First-principles data

interstitial O near the a-ZrO2/a-Al2O3 interface, 4.3 Å from interface 1 on the a-ZrO2 side, q = +2: 1 O + 2 Zr neighbours, q = -2: 3 Zr neighbours; TASK (remark: one site in one model; a metastable level in HSE06; the glass itself may hold the carrier; its depth differs with its charge; the same calculation in HSE06 missed its lab check); transition level above valence band of amorphous ZrO2 (-1/-2) 0.45 eV